CdInGaSe2Te2 (C2, #5), at 2 gigapascals | PBEsol (remark: doubtful) | static dielectric constant ε_0 12.6
TaNO (C2/m), +1.2% biaxial strain in the (100) plane | r2SCAN | static dielectric constant ε_0 37.9